Calculated properties

Within r2SCAN+rVV10, Sc/H co-doped o-Hf0.5Zr0.5O2 (nonpolar Pbcn, Sc on 3.12% of cation sites, H on 1.56% of anion sites) (no applied stress, one SQS realization with cell contents Zr16Hf15ScO63H) is found to have a mean net Bader charge of Sc of 2.12 e, a mean net Bader charge of Hf of 2.73 e, a mean net Bader charge of Zr of 2.70 e, a mean net Bader charge of O of -1.36 e and a mean net Bader charge of H of -0.67 e.